DFT results

crystal & theory & minimum W(ads)-W(surf) bond distance [angstrom] & nearest-neighbour C_ads–W_surf distance [angstrom] & nearest-neighbour H_ads–W_surf distance [angstrom] & longest W-C bond length in the adsorbate [angstrom] & longest C-H bond length in the adsorbate [angstrom] & C–C bond distance in the adsorbate [angstrom] \\
\hline
W(C2H5) adsorbed on W(110) & rev-vdW-DF2 & 2.46 & 2.43 & 2.11 & 2.66 & 1.15 & 1.52 \\